Computed values

tetragonal intermetallic MgRh4Al3 in P4/mmm by DFT-r2SCAN → lattice constant a 4.235 angstrom, lattice parameter c 6.002 angstrom, crystallographic density Dx 7.974 g/cm^3, average nearest-neighbor distance 2.584 angstrom